Crystal  Case  Theory  Remark  Core-level Hf 4f7/2 binding energy (from the vacuum level of the adsorbate-free surface, calibrated to one measured line) [eV]
bare, unpassivated (-111) surface of the monoclinic polymorph of HfO2  surface Hf atom (bonded to 6 O, and to O of the adsorbate; 1.4 Å below the adsorbate-free surface's top heavy atom; one of 2 alike) beside reacted CF3COOH (split into C2F3O2 (on Hf) and H (on O)), coverage 0.76 per nm²  r2SCAN ΔSCF on r2SCAN+rVV10 geometries  its lab check passed, but had no case like this; its calibration, in a metal, may not carry over; other products may be lower; less sure for a transition metal in a compound  21.60